Formula; Space group; Functional; Result
In₅GaAs₂Sb₄; Cm; DFT-r2SCAN; mean nearest-neighbour (NN) distance of arsenic for a coordination number of 4 2.663 angstrom
Ru₂SbAsS₂; P2₁; DFT-HSE06; "mean nearest-neighbour (NN) distance of arsenic for a coordination number of 4 2.417 angstrom; mean nearest-neighbour (NN) distance of antimony for a coordination number of 4 2.557 angstrom"